Computed values

Task: estimate the PBE0-D3(BJ)//ωB97X-D3(BJ) result for gaseous TaO (name: tantalum monoxide) (remark: not checked against measurements).
Answer: first vertical ionization energy 7.82 eV and AIE 7.80 eV

Task: estimate the CCSD(T)//ωB97X-D3(BJ) result for gaseous C2F5 (name: pentafluoroethyl radical) (remark: not checked against measurements).
Answer: first vertical ionization energy 10.67 eV, vertical EA 0.75 eV and anion vertical detachment energy 2.94 eV

Q: What does r2SCAN-D4//ωB97X-D3(BJ) give for gaseous SiCl(NH2)3 (name: triaminochlorosilane) (remark: not checked against measurements)?
A: The first vertical ionization energy is 8.94 eV and the AIE is 8.55 eV.

Task: estimate the r2SCAN-D4//ωB97X-D3(BJ) result for gaseous AlMe(AsH3) (name: (arsine)(methyl)aluminium) (remark: not checked against measurements).
Answer: first vertical ionization energy 6.95 eV and AIE 6.48 eV

Task: estimate the B2GP-PLYP-D3(BJ)//ωB97X-D3(BJ) result for gaseous FeCp(OH) (name: (cyclopentadienyl)(hydroxo)iron) (remark: not checked against measurements).
Answer: first vertical ionization energy 8.31 eV

Q: What does B2GP-PLYP-D3(BJ)//ωB97X-D3(BJ) give for gaseous CoOCl2 (name: dichlorooxocobalt) (remark: not checked against measurements; spin-contaminated)?
A: The first vertical ionization energy is 11.67 eV.

Task: estimate the ωB97M-V//ωB97X-D3(BJ) result for gaseous GaMe(nPr) (name: methyl(propyl)gallium) (remark: not checked against measurements).
Answer: first vertical ionization energy 6.79 eV, AIE 5.71 eV, vertical EA 0.54 eV, AEA 1.04 eV and anion vertical detachment energy 1.32 eV

Task: estimate the r2SCAN-D4//ωB97X-D3(BJ) result for gaseous Sn(tBu) (name: (tert-butyl)tin) (remark: not checked against measurements).
Answer: first vertical ionization energy 6.69 eV, AIE 6.55 eV, vertical EA 1.10 eV, AEA 1.23 eV and anion vertical detachment energy 1.23 eV

Task: estimate the B2GP-PLYP-D3(BJ)//ωB97X-D3(BJ) result for gaseous AlF(NH2)2 (name: diamidofluoroaluminium).
Answer: first vertical ionization energy 9.74 eV

Q: What does r2SCAN-D4//ωB97X-D3(BJ) give for gaseous Sb(OH)2 (name: dihydroxoantimony) (remark: not checked against measurements)?
A: The first vertical ionization energy is 7.91 eV, the AIE is 7.42 eV, the vertical EA is 0.67 eV, the AEA is 0.96 eV and the anion vertical detachment energy is 1.11 eV.

Task: estimate the PBE0-D3(BJ)//ωB97X-D3(BJ) result for gaseous AsH2(iPr) (name: isopropylarsine).
Answer: first vertical ionization energy 9.12 eV and AIE 8.54 eV

Task: estimate the PBE0-D3(BJ)//ωB97X-D3(BJ) result for gaseous ZrCl4(OH2) (name: aquatetrachlorozirconium) (remark: not checked against measurements).
Answer: first vertical ionization energy 10.85 eV, AIE 9.98 eV, vertical EA 0.89 eV, AEA 1.42 eV and anion vertical detachment energy 2.02 eV

Q: What does PBE0-D3(BJ)//ωB97X-D3(BJ) give for gaseous TiCl4(NH3) (name: amminetetrachlorotitanium) (remark: not checked against measurements)?
A: The first vertical ionization energy is 10.54 eV, the AIE is 9.69 eV, the vertical EA is 2.06 eV, the AEA is 2.58 eV and the anion vertical detachment energy is 2.98 eV.

Task: estimate the ωB97M-V//ωB97X-D3(BJ) result for gaseous ZrF2(NMe2)2 (name: bis(dimethylamido)difluorozirconium) (remark: not checked against measurements).
Answer: first vertical ionization energy 8.39 eV and AIE 7.65 eV

Task: estimate the CCSD(T)//ωB97X-D3(BJ) result for gaseous FeO(OH) (name: hydroxooxoiron) (remark: not checked against measurements; a ground state's spin is unsure).
Answer: first vertical ionization energy 10.44 eV, vertical EA 1.79 eV and AEA 1.90 eV

Task: estimate the PBE0-D3(BJ)//ωB97X-D3(BJ) result for gaseous RuBr2(CO)2 (name: dibromodicarbonylruthenium) (remark: not checked against measurements).
Answer: first vertical ionization energy 9.08 eV, vertical EA 2.18 eV, AEA 3.17 eV and anion vertical detachment energy 4.32 eV